[r2SCAN+rVV10] YTeO (Cmce) (remark: doubtful: it includes the strain energy of another functional's geometry): heat of formation = -2.54 eV/atom